With rev-vdW-DF2, we obtain for SiHCl3 adsorbed on Ni-terminated δ-Ni2Si(100) (axes b < a < c) precovered with 22.9 Ni per nm² (simulation cell of 1.05 nm² in the surface plane) (remark: an adsorbed state may be short-lived; it may split as it lands) a shortest bond from adsorbate Cl to surface Ni of 2.31 Å, a longest Cl-Si bond length within the adsorbate of 2.09 Å and a Si-H bond length within the adsorbate of 1.48 Å.